Calculated properties

compound	case	functional	remark	integrated IR absorption intensity per cell, polarised along the surface normal [km/mol]
otherwise uncovered (001) face of silicon in its 2×1 reconstruction	band of the Ge-H stretch of GeH bonded to three Si (one mode per cell) at the reacting site before the step Cl* + H* → HCl(g) (at neighbouring atoms of two dimers in one row (Ge-Cl and Ge-H)), simulation cell of 2.4 nm²	rev-vdW-DF2	not checked against measurements	14
a-SiO<sub>2</sub> (4.1 OH/nm²)	band of the O-H stretch of hydrogen-bonded OH bonded to Si (the 2nd highest in wavenumber of 3 such; one mode per cell) at the reacting site before the step O-H* + O-SiMe2(NMe2)* → (O)2SiMe2* + HNMe2 (earlier: SiMe2(NMe2)2 binds at O-H and loses NMe2 as HNMe2), simulation cell of 1.5 nm²	r²SCAN+rVV10	not checked against measurements; one small patch, and a learned potential made the glass	0.3